Simulation summary

We ran vdW-DF2 on Co4Rh (I4/m, #87) and found that its density of states N(E) averaged over approximately EF ± 0.2 eV is 1.325 states/eV per atom, its spin polarization P close to the Fermi level is -73.94 %, its largest atomic spin magnetic moment is 1.754 μB, its MAE (positive for easy axis) is -0.017 meV per atom, its uniaxial magnetocrystalline anisotropy constant Ku (positive for easy axis) is -0.218 MJ/m³ and its orbital magnetic moment of the most magnetic element is 0.092 μB.
When MoIr8 (I4/mmm, #139) is calculated with MS0, the density of states N(E) averaged over approximately EF ± 0.2 eV is 0.762 states/eV per atom.
When MgLa3O (Pm-3m, #221) (at 2 GPa) is calculated with HSE, the density of states N(E) averaged over approximately EF ± 0.2 eV is 0.526 states/eV per atom.
When Co4Pt3Mn2 (C2/m) (-2.4% biaxial strain in the (001) plane) is calculated with HSE, the density of states N(E) averaged over approximately EF ± 0.2 eV is 0.305 states/eV per atom, the spin polarization P close to the Fermi level is -30.13 % and the largest atomic spin magnetic moment is 3.903 μB.
We ran r²SCAN on Zr8OsRu (P-1) (+1.6% uniaxial strain along [001], other dimensions held) and found that its density of states N(E) averaged over approximately EF ± 0.2 eV is 1.089 states/eV per atom, its strain energy is 3.656 meV per atom and its longitudinal stress in uniaxial tension (+) or compression (−) is 3.155 GPa.
When WIr7 (Fm-3m, #225) is calculated with optB88-vdW, the density of states N(E) averaged over approximately EF ± 0.2 eV is 0.666 states/eV per atom.
We ran r²SCAN on HfPdNi2Si4 (Pm, #6) (-1.2% uniaxial deformation along [001]) (remark: doubtful: it relaxed to a cell whose proportions differ from the given one's by over 8%) and found that its density of states N(E) averaged over approximately EF ± 0.2 eV is 0.390 states/eV per atom, its strain energy is 0.647 meV per atom and its longitudinal stress in uniaxial tension (+) or compression (−) is -1.073 GPa.
We ran vdW-DF2 on BaPtCdGa2 (I-4m2, #119) (in the unit cell of BaPtZnGa2) and found that its density of states N(E) averaged over approximately EF ± 0.2 eV is 0.547 states/eV per atom.
When ScZrP2 (R-3m, #166) (-2.4% uniaxial deformation along [0001]) is calculated with SG4, the density of states N(E) averaged over approximately EF ± 0.2 eV is 0.360 states/eV per atom, the mean Fermi velocity ⟨vF⟩ is 6.406 10⁵ m/s, the strain energy is 4.139 meV per atom and the longitudinal stress in uniaxial tension (+) or compression (−) is -3.044 GPa.
We ran r²SCAN on InRu2P (Cmcm, #63) (in the unit cell of MgRu2P) and found that its density of states N(E) averaged over approximately EF ± 0.2 eV is 0.633 states/eV per atom.
We ran HSE on ZrGe2 (P6/mmm) and found that its density of states N(E) averaged over approximately EF ± 0.2 eV is 0.472 states/eV per atom and its mean Fermi velocity ⟨vF⟩ is 7.994 10⁵ m/s.
When Ti4MgSiC2 (P-6m2, #187) is calculated with GGA-PBEsol, the density of states N(E) averaged over approximately EF ± 0.2 eV is 0.554 states/eV per atom, the Hill-averaged shear modulus GH is 68.96 GPa, the aggregate Young's modulus Y (VRH) is 175.5 GPa, the c11 is 269.7 GPa, the c12 is 76.11 GPa and the c13 is 57.68 GPa.